First-principles data

r2SCAN+rVV10 predicts that orthorhombic Ba2Zn2Bi3 [Cmcm, orthorhombic] has a N(E_F) including spin-orbit coupling of 0.27 per eV per atom.

r²SCAN gives Nb3Rh2Ir3 [Pmmm] a N(E_F) including spin-orbit coupling of 0.76 per eV per atom and an atomization energy per atom with SOC of 6.66 eV/atom.

r²SCAN gives tetragonal La2MgPt3Al4 [P-4m2, tetragonal] a N(E_F) including spin-orbit coupling of 0.59 per eV per atom and an atomization energy per atom with SOC of 4.90 eV/atom.

r²SCAN predicts that CaAu2Al4Si [P4/nmm] has a N(E_F) including spin-orbit coupling of 0.24 per eV per atom.

r²SCAN gives orthorhombic Y2PtSi3 [Fmmm, orthorhombic] a N(E_F) including spin-orbit coupling of 0.43 per eV per atom and an atomization energy per atom with SOC of 5.63 eV/atom.

r²SCAN gives Ta2P [Pnnm] a N(E_F) including spin-orbit coupling of 0.39 per eV per atom and an atomization energy per atom with SOC of 6.96 eV/atom.

r²SCAN predicts that La5Au [P4/mmm] has a N(E_F) including spin-orbit coupling of 1.11 per eV per atom.

r²SCAN gives cubic ZrPdPtZn [F-43m, cubic] a N(E_F) including spin-orbit coupling of 0.54 per eV per atom.

r²SCAN gives V2WMo2 [C2/m] a N(E_F) including spin-orbit coupling of 0.53 per eV per atom.

r²SCAN predicts that orthorhombic V6FeIr [Amm2, orthorhombic] has a N(E_F) including spin-orbit coupling of 0.60 per eV per atom and an atomization energy per atom with SOC of 5.12 eV/atom.

r²SCAN gives Y4Pd3Sn [Pmm2] a N(E_F) including spin-orbit coupling of 0.75 per eV per atom.

r²SCAN gives rhombohedral Hf2VMn3 [R-3m, rhombohedral] a N(E_F) including spin-orbit coupling of 0.60 per eV per atom and an atomization energy per atom with SOC of 4.59 eV/atom.

r²SCAN gives Sr2NiRh3Sn4 [P-4m2] a N(E_F) including spin-orbit coupling of 0.68 per eV per atom.

r²SCAN predicts that LaMgAuGe2 [I-4m2] has a N(E_F) including spin-orbit coupling of 0.49 per eV per atom.

r²SCAN gives monoclinic WCoNi4 [C2/m, monoclinic] a N(E_F) including spin-orbit coupling of 0.64 per eV per atom and an atomization energy per atom with SOC of 5.07 eV/atom.

r²SCAN predicts that V2AuAl [P4/mmm] has a N(E_F) including spin-orbit coupling of 0.38 per eV per atom.